First-principles data

DFT-PBEsol run on orthorhombic Ga2Ti3Hf (Pmc2_1, orthorhombic), (110) face, film thickness 9.5 Å finished: density of states N(E) averaged over approximately E_F ± 0.2 eV = 1.225 states/eV per atom
HSE12s run on SrMgAgAl2 (Imm2) finished: density of states N(E) averaged over approximately E_F ± 0.2 eV = 0.435 states/eV per atom
r2SCAN+SOC run on tetragonal Ir2SrAs2 (I4/mmm, tetragonal) finished: density of states N(E) averaged over approximately E_F ± 0.2 eV = 0.416 states/eV per atom
r2SCAN+rVV10 run on tetragonal Pd4Sr2P3 (I-4m2, tetragonal), (100) face, film thickness 4.2 Å finished: density of states N(E) averaged over approximately E_F ± 0.2 eV = 0.475 states/eV per atom
DFT (r2SCAN) run on monoclinic TaWAs3 (C2/m, monoclinic), (100) face, film thickness 5.5 Å finished: density of states N(E) averaged over approximately E_F ± 0.2 eV = 0.626 states/eV per atom
MS-PBEl run on orthorhombic Ti2HfSb (Cmcm, orthorhombic), (001) face, film thickness 7.8 Å finished: density of states N(E) averaged over approximately E_F ± 0.2 eV = 1.254 states/eV per atom
rev-vdW-DF2+SOC run on trigonal U2SbN2 (P-3m1, trigonal), (11-20) face, film thickness 5.7 Å finished: density of states N(E) averaged over approximately E_F ± 0.2 eV = 1.889 states/eV per atom
HISS run on monoclinic Ru6Ta5Zr (P2/m, monoclinic), (001) face, film thickness 20.4 Å finished: density of states N(E) averaged over approximately E_F ± 0.2 eV = 0.448 states/eV per atom